Calculated properties

We ran PET-OMat-S (machine-learned potential) on In₂Pt₃W (space group P4/mmm) and found that its elastic stiffness coefficient c44 is 25.81 GPa, its ν_VRH is 0.394, its v_L (polycrystal) is 3.675 km s⁻¹, its v_t (polycrystal) is 1.535 km s⁻¹ and its Θ_D (elastic) is 200.0 K. We ran PBEsol on AlGa₄Pt₂Sr (space group Amm2) and found that its atomic volume is 18 Å³ per atom. When BiCa₂O₆Sc (space group R3) (sheared by +2.25% between the [0001] and [112̄0] axes) is calculated with r2SCAN, the total (electronic + ionic) dielectric constant is 16. Measurements on unstrained GeO2 (phase not stated) find a density of 4.228 g/cm³ (298 K). Measurements on unstrained GeO2 (α-cristobalite type, P41212) find a = 4.99, c = 7.06 Å. We ran r2SCAN on alpha-cristobalite GeO₂ (-1% equibiaxial strain in (100)) and found that its cell length c is 7.042 Å, its ρ_calc is 4.004 g/cm3, its mean nearest-neighbour distance is 1.744 Å, its smallest first-neighbour distance of germanium is 1.744 Å, its d_max from Ge to its first coordination shell is 1.746 Å and its out-of-plane strain ε_⊥ for the (100) orientation is 0.281 %.